{"formula": "WBr5(ads) → WBr4(ads) + Br(ads) on Si-terminated tetragonal WSi2(112), N(CH3)2-precovered at 3.2 nm⁻²", "case": "slab area 1.24 × 10⁻¹⁴ cm² per cell", "xc": "rev-vdW-DF2", "remark": "the barrier may be too high, as the path starts above the reactants' lowest state; the surface itself rearranges; the layer rearranges into a higher form than its reference, and a lower one may exist", "d(W–Br) at the transition state for the bond being cleaved [Å]": 3.33, "rigid-slab imaginary frequency at the first-order saddle point, given as a positive number [cm-1]": 34, "net atomic Bader charges summed over the adsorbate in the transition state [e]": -1.46, "change in forward activation energy on including zero-point energy [eV]": -0.01}